Simulation summary

Formula; Symmetry; Theory; Volume [Å³/atom]
UPt2P2; P4/nmm; MACE-MPA-0 (machine-learned potential); 17.1